Calculated properties

Formula & Space group & Method & Shear modulus [GPa] & Young's modulus [GPa] \\
\hline
Ti$_6$Ni$_7$Al$_{16}$ & Fm$\bar{3}$m & r2SCAN meta-GGA & 103 & 250 \\
KSrBi2O6 & I-42m & r2SCAN meta-GGA & 64 & 163 \\
SrCu$_3$O$_4$ & Cmmm & r2SCAN meta-GGA & 46 & 120 \\
Ag$_7$Sn$_3$ & C2/m & r2SCAN+rVV10 & 20 & 56 \\
Ru$_2$CrGe & Fm$\bar{3}$m & r2SCAN meta-GGA & 149 & 372 \\
BaGd$_2$NiO$_5$ & Immm & r2SCAN+U & 70 & 181 \\
AgNbO3 & C2/m & r2SCAN meta-GGA & 22 & 59 \\
Cu$_3$BSe$_4$ & I$\bar{4}$2m & r2SCAN+rVV10 & 28 & 77 \\
PtTl & P6/mmm & r2SCAN meta-GGA & 40 & 107 \\
2H-AuAlO2 & P63/mmc & r2SCAN+U+rVV10 & 78 & 206 \\
NiPd$_2$Te$_2$ & Ibam & r2SCAN meta-GGA & 27 & 75 \\
W$_3$O$_8$ & Pbam & r2SCAN meta-GGA & 100 & 259 \\
SrMn$_2$As$_2$ & I4/mmm & r2SCAN meta-GGA & 22 & 58 \\
AgCdAlTe$_3$ & C222$_1$ & r2SCAN+rVV10 & 16 & 42 \\
Cu24Al7Ge & Imm2 & r2SCAN meta-GGA & 55 & 148 \\
Ge$_3$Te$_4$ & R$\bar{3}$m & r2SCAN+D4 & 8 & 22 \\
CdGaSbS & R3m & r2SCAN meta-GGA & 26 & 69 \\
Sc$_2$RuAl$_3$ & P6$_3$/mmc & DFT (PBEsol) & 71 & 179 \\
CdSiN$_2$ & Pna2$_1$ & r2SCAN meta-GGA & 97 & 248 \\
LiZrSb & P4/nmm & r2SCAN+rVV10 & 44 & 111 \\
LiTa3O8 & P2 & r2SCAN meta-GGA & 71 & 182 \\
Zr$_5$Zn$_{39}$ & C2/m & r2SCAN meta-GGA & 58 & 146 \\
Fe$_2$TaGa & Fm$\bar{3}$m & r2SCAN meta-GGA & 99 & 246 \\
quadruple perovskite LaCu$_3$Ru$_4$O$_{12}$ & - & DFT (PBEsol) & 83 & 222 \\